According to r²SCAN+rVV10, YTe2Se [Cmcm] has a net magnetization of 0.00 μB per atom.